Calculated properties

Task: estimate the LAK result for Al1 In1 O6 Sc2 (space group R3, rhombohedral) (+1.5% equibiaxial strain in (0001), other strain components zero).
Answer: computed Eg^dir 4.462 eV